First-principles data

Calculations on the band of the rock of CH3 bonded to C (mixed with the rock of CH3 bonded to N; rock of CH2 bonded to C and N; the highest in wavenumber of 3 such; one mode per cell) at the reacting site after the step N-H* + Hf(NEtMe)4 → N-Hf(NEtMe)3* + HNEtMe on α-cristobalite SiO2(101) slab bearing 4.9 NH2 per square nanometer of surface (cell area 1.6 nm²) with r2SCAN+rVV10 (remark: not checked against measurements; one of several forms of this termination; the product may have lower forms) yield an IR band intensity per simulation cell (electric field along the surface normal) of 12 km/mol.

Calculations on the band of the Ga-O stretch of OH bonded to Ga (one mode per cell) at the reacting site before the step O-H* + O-SiMe2(NMe2)* → (O)2SiMe2* + HNMe2 (earlier: SiMe2(NMe2)2 binds at O-H and loses NMe2 as HNMe2) on a-InGaZnO4 with 6.9 surface OH sites per nm² (cell area 1.2 nm²) with r2SCAN+rVV10 (remark: not checked against measurements; one small patch, and a learned potential made the glass) yield an IR band intensity per simulation cell (electric field along the surface normal) of 12 km/mol.

With rev-vdW-DF2, we obtain for the band of the symmetric N-C stretch of CH3 bonded to N (one mode per cell) at the reacting site after the step SiMe3(NMe2) → SiMe3* + NMe2* on clean InP(110) (cell area 1.5 nm²) (remark: not checked against measurements; the product may have lower forms) an IR band intensity per simulation cell (electric field along the surface normal) of 14 km/mol.

Calculations on the band of the Si-N stretch of NH2 bonded to Si (2 modes per cell) at the reacting site after the step N-H* + Hf(NMe2)4 → N-Hf(NMe2)3* + HNMe2 on β-Si3N4(10-10) covered with NH2 (4.5 nm⁻²) and NH (4.5 nm⁻²) (cell area 1.3 nm²) with PBEsol (remark: not checked against measurements; the product may have lower forms; rough, from few k-points) yield an infrared intensity per cell, sum of the two in-plane polarizations of 23 km/mol.

Calculations on the band of the bend of GeH bonded to three Si (2 modes per cell) at the reacting site after the step H2O(g) → OH* + H* (at the two atoms of one dimer (bare Si and bare Ge)) on clean 2×1-reconstructed Si(001) surface (cell area 2.4 nm²) with PBEsol (remark: not checked against measurements; the product may have lower forms) yield an IR band intensity per simulation cell (electric field along the surface normal) of 0.4 km/mol.

Calculations on the band of the skeletal bend at N bonded to two C and Ru (mixed with the skeletal bend at Ru bonded to N and 9 Ru; one mode per cell) at the reacting site after the step SiH3(NiPr2) → SiH3* + NiPr2* on clean Ru(0001) (cell area 1.0 nm²) with r2SCAN+rVV10 (remark: not checked against measurements; the product may have lower forms) yield an IR band intensity per simulation cell (electric field along the surface normal) of 2.2 km/mol.